Simulation summary

r2SCAN+rVV10 run on La3GaSe6 (Cmc21), (221) surface finished: surface formation energy = 0.61 J m-2
r2SCAN meta-GGA run on rhombohedral ZrNbFe₃Rh (No. 160) finished: average formation energy E_f for a vacancy set = 2.43 eV
r2SCAN meta-GGA run on orthorhombic LiAl₂TaW₂N₆ (No. 20) finished: average volume per atom = 9.2 Å3/atom
r2SCAN+D4 run on trigonal BiAuTe (No. 156) finished: average volume per atom = 26.9 Å3/atom
HSEsol run on triclinic Mg₆Cd₆Sn₁₂P₂₃I (No. 1) finished: average volume per atom = 25.1 Å3/atom
r2SCAN+rVV10 run on orthorhombic PbBiO₂(IO₃) (No. 39) finished: incompressibility = 34 GPa
r2SCAN+rVV10 run on monoclinic Cs₂Cu₂TiGeO₆ (No. 8) finished: modulus of rigidity = 13 GPa, Young's modulus E = 34 GPa
r2SCAN meta-GGA run on tetragonal RhPtGe₄ (No. 123) finished: modulus of rigidity = 23 GPa, Young's modulus E = 66 GPa
r2SCAN meta-GGA run on rhombohedral CuBe₃ (011̄5) (No. 160) finished: surface formation energy = 2.49 J m-2
r2SCAN meta-GGA run on hexagonal Pr₄Ru₃Rh₁₂Hg₉B₈ (No. 189) finished: formation enthalpy = -0.48 eV atom⁻¹
r2SCAN meta-GGA run on rhombohedral Ru₃IrZnGa₃ (No. 166) finished: incompressibility = 227 GPa
the study of doping limits (r2SCAN, against HSE06's band edges) run on Cu2MgAl3PS5 (P-4) finished: p-type pinning energy relative to the VBM = 1.10 eV, n-type doping limit below the conduction band minimum = 1.07 eV, doping limit (lesser of n-type and p-type) = 1.07 eV
r2SCAN meta-GGA run on monoclinic Nd₇ThRu₈O₂₄ (No. 6) finished: average volume per atom = 12.2 Å3/atom
r2SCAN+rVV10 run on triclinic AlSeF₇ (No. 2) finished: mass per unit volume = 3.20 g/cc, energy above the convex hull of competing phases = 25 meV atom⁻¹, crystal binding energy relative to isolated atoms = 4.12 eV atom⁻¹
RPBE run on cubic tricopper phosphide (Cu₃P) (No. 220), (100) surface (remark: on (100), next to Cu) finished: ΔE‡(O₂* dissociation, RPBE) = 0.14 eV, ETS for O₂ dissociation in RPBE = -0.75 eV, DFT-RPBE energy of side-by-side O₂ dissociation products = -2.84 eV
r2SCAN+U run on triclinic NiHf₁₁O₂₄ (No. 2) finished: incompressibility = 223 GPa